Simulation summary

formula & case & theory & remark & optical dielectric constant ε$_{opt}$ (E ∥ a) & bb component of the electronic dielectric tensor & c-axis electronic dielectric constant \\
\hline
rutile TiO2 with 1 Er for Ti and 1 Ta for Ti in 16 formula units & lowest arrangement found, stress-free, space group Cm, the ideal rutile cell's axes a ≤ b & LDA & the same calculation in PBEsol on the r2SCAN+rVV10 structure missed its lab check; the rutile cell can't hold a distortion that may lower it & 7.06 & 7.06 & 8.31 \\